First-principles data

compound; case; method; remark; lower limit of log10 of the uptake rate on Cl-terminated Si over that on HfO2 (250 °C); lower limit of log10 of the uptake rate on Cl-terminated Si over that on HfO2 (400 °C); lower limit of log10 of the uptake rate on Cl-terminated Si over that on HfO2 (550 °C); upper limit of log10 of the uptake rate on Cl-terminated Si over that on HfO2 (250 °C); upper limit of log10 of the uptake rate on Cl-terminated Si over that on HfO2 (400 °C); upper limit of log10 of the uptake rate on Cl-terminated Si over that on HfO2 (550 °C)
Si(100)-(2×1):Cl with one Cl per dimer atom versus amorphous HfO₂ with 6.7 OH nm⁻²; initial uptake of MoO2Cl2 with no inhibitor, P_prec = 10 Pa; transition-state theory on r2SCAN+rVV10 (no better than guessing on published processes); "this method missed its lab check on sticking probabilities; first steps on ideal surfaces, not a film's selectivity; one patch of a glass that a learned potential made; the limits are for a further step that takes 1 s or no time; this approach missed its lab check on selectivity"; -14.1; -14.9; -15.4; -7.6; -7.1; -6.7